Computed values

Compound  Symmetry  Method  Remark  ω<sub>max</sub>(Γ) [cm^-1]
monoclinic Ag<sub>6</sub>AsPS<sub>8</sub>  Pm  PET-OMAD-S (machine-learned potential)  without LO-TO splitting  498
monoclinic Mg<sub>6</sub>Cd<sub>2</sub>Zn<sub>4</sub>Te<sub>3</sub>Se<sub>9</sub>  Pm  PET-OMat-S (machine-learned potential)  without LO-TO splitting  310